glassy SiO2, reaction Si-O + H2 → Si-H + H-O of one molecule with one Si-O bond, one typical bond, r = 1.62 Å, θ(Si–O–Si) = 139°, nearest neighbors of attacked Si: 4 O, of leaving O: 2 Si; r²SCAN+rVV10 (remark: a learned potential made the glass); calculated gap of the cell at Γ (before the molecule comes): 6.23 eV; calculated gap of the cell at Γ (with the molecule beside it, before it reacts): 6.30 eV; calculated gap of the cell at Γ (in the product): 6.18 eV
HfOF2 in the amorphous phase, reaction HfBr* + 3 F* → Hf vacancy + HfF3Br(g) at a top Hf atom (originally bonded to 6 F), cell area 1.39 nm²; HSE06-D3(BJ)//r²SCAN+rVV10 (remark: not checked against measurements; one site of one small amorphous model); desorption energy of the etch product: 2.50 eV
reaction NiCl* → Ni* + Cl* on Al/Ni-terminated NiAl(110) precovered with 7.5 AlCl per nm², A = 0.94 nm²; harmonic transition-state theory on optB88-vdW//rev-vdW-DF2 (remark: the same calculation in rev-vdW-DF2 missed its lab check on clean surfaces' barriers; the layer rearranges into a higher form than its reference, and a lower one may exist; the barrier may be far too high, as the top wasn't joined to the reactant; no saddle, as the path falls straight to the products); log10 of the forward rate constant in s⁻¹ (200 °C): 3.4; log10 of the forward rate constant in s⁻¹ (300 °C): 4.9; log10 of the forward rate constant in s⁻¹ (400 °C): 6.0
gaseous GeMe(SiH3), name: methyl(silyl)germanium; binary-encounter-Bethe (BEB) theory on Hartree-Fock orbitals with an ωB97M-V threshold (remark: not checked against measurements); peak total electron-impact ionization cross section: 11.7 Å²; electron energy at the peak of the ionization cross section: 58 eV
ZnInGaO4 (space group R3m), Ca on Zn's site, ordered model, neutral, averaged over directions; r²SCAN + T-matrix and Boltzmann transport (remark: this method missed its lab check; the real, disordered material conducts heat much less well); threshold defect concentration (lowering the lattice thermal conductivity at 300 K by 10%): 9.8e+19 cm⁻³
the reaction Al(CH3)ClF* → AlClF* + CH3* on Al-terminated RuAl(100); optB88-vdW//rev-vdW-DF2 (remark: this method puts whole depositions too far uphill); reaction energy (each species adsorbed separately): 0.69 eV
gas-phase reaction SbCl3(NHMe2) → SbCl3 + HNMe2; PBE0-D3(BJ); Sb-N distance to the leaving ligand in the reactant: 2.598 Å; total Wiberg-Mayer bond order to the leaving ligand: 0.23; relaxed force constant of the bond that breaks: 38 N/m; Bader charge on the leaving ligand in the reactant: 0.09 e; electronic dissociation energy to unrelaxed fragments: 76 kJ/mol
cadmium(II) sulfide (space group P6_3mc, hexagonal), (11-20) PSF, rigid-body shift (1/2)[1-101]; DFT (r2SCAN); expansion normal to the fault: 0.301 Å
gaseous VO(OH)3, name: trihydroxooxovanadium; ωB97M-V//ωB97X-D3(BJ) (remark: not checked against measurements); vertical ionization energy: 11.55 eV; adiabatic ionization energy: 11.05 eV
anion dissociation (MgFCl⁻ → MgF + Cl⁻, gas phase); ωB97M-V//ωB97X-D3(BJ) (remark: not checked against measurements); dissociation energy at 0 K: 2.00 eV
clean Si(001)-2×1, with its top layer of Sb, reaction Si (adatom) + Sb (top layer) → Si (top layer) + Sb (adatom) (incorporation of an adatom), 2.36 nm² cell; RPBE//r²SCAN+rVV10 (remark: not checked against measurements; includes a rearrangement of the surface; its electronic state is in doubt); incorporation energy (negative if favourable): -0.46 eV
HfO2:(Al,Nb) in the polar Pca2₁ phase, on 3.12% and 3.12% of cation sites respectively, cell relaxed to zero stress, single Hf30AlNbO64 SQS, all units switched together through Pbcm, oxygen penetrating the cation planes; HSE06 on r²SCAN+rVV10 geometries; calculated band gap (at the transition state): 4.8 eV